| Formula | System | Functional | Remark | Result |
|---|---|---|---|---|
| AlI₃ on the Al/Ni-terminated (110) surface of NiAl at an initial CO coverage of 8.5 nm⁻² | surface cell area 0.94 nm² | rev-vdW-DF2 | this method missed its lab check on clean surfaces; it may split as it lands; it binds differently on the clean surface | ΔE_ads relative to the clean surface (positive = weaker adsorption) 1.53 eV |
| oxygen vacancy near the Al₂O₃/GaN(0001) interface | GaN(0001)/a-Al₂O₃, Ga face, interface 1, distance 4.8 Å into a-Al₂O₃ | r²SCAN | one site in one model; one charge is only metastable; includes a wider rearrangement of the stack; the defect moves or rebonds away from this site; a lower structure may be missing; the same calculation in HSE06 missed its lab check | thermodynamic charge-state transition energy (+2/+1) from the valence band top of GaN 3.54 eV |